Computed values

reaction Mo(PhEt)* → Mo* + PhEt* on Mo(110), PhEt: ethylbenzene by r2SCAN+rVV10//rev-vdW-DF2 (remark: this method puts whole depositions too far uphill) -> ΔE_r (each adsorbed species calculated separately) 0.02 eV
Nb(110) with 3.3 F per nm² on its terrace, etch step *NbF3 + *F → NbF4(g) (the Nb is an adatom, and takes F from the terrace), 1.23 nm² cell by rev-vdW-DF2//r2SCAN+rVV10 (remark: not checked against measurements; the initial surface has a lower form; the product is barely a minimum) -> E_rxn to the adsorbed product state 0.43 eV
reaction Ru(tmm)(CO)2* → Ru(tmm)(CO)* + CO* on Al-terminated RuAl(100), tmm: trimethylenemethane by optB88-vdW//rev-vdW-DF2 (remark: this method puts whole depositions too far uphill; a bond is so stretched that an adsorbate may be little more than its pieces) -> ΔE_r (each adsorbed species calculated separately) 1.14 eV
the reaction Rh(CH2CHCHCH2)* + O* → Rh(CH2CHCCH2)* + OH* on Rh(111) by rev-vdW-DF2 (remark: this method puts whole depositions too far uphill) -> ΔE_r (each adsorbed species calculated separately) 0.15 eV
surface step SiCl2F(ads) → SiCl2(ads) + F(ads) on CsCl-structured RuSi(110) with mixed Ru/Si termination by r2SCAN+rVV10//rev-vdW-DF2 (remark: not checked against measurements) -> ΔE_r (each adsorbed species calculated separately) 0.88 eV
otherwise clean Si0.25Ge0.75(001)-2×1, strained to the lattice of Si (−3.0%), reaction Cl* + H* → HCl(g) (recombinative desorption) at the two atoms of one dimer (Si-Cl and Si-H), 2.36 nm² cell by rev-vdW-DF2//r2SCAN+rVV10 (remark: not checked against measurements; one random arrangement of the alloy) -> energy of reaction to the separated products 2.52 eV, reaction energy ΔE before by-product desorption, products adsorbed 2.14 eV, E_des of the gaseous product 0.38 eV
surface reaction CH3C(O)2CHC(CH)O* + O* ⟶ CH3C(O)2CHC(C)O* + OH* on the Ru(10-11) slab by optB88-vdW//rev-vdW-DF2 (remark: not checked against measurements) -> ΔE_r (each adsorbed species calculated separately) 0.13 eV
elementary step CH2NC* + * → CH2* + CN* on Si-terminated CoSi2(111) by rev-vdW-DF2 (remark: not checked against measurements) -> ΔE_r (each adsorbed species calculated separately) -0.17 eV